DFT results

Calculations on Hg2TeSe [P-4m2] with revPBE (remark: doubtful: it includes the strain energy of another functional's geometry) yield an excess enthalpy over a mechanical mixture of F$\bar{4}$3m HgSe and F$\bar{4}$3m HgTe of 9.820 meV atom⁻¹.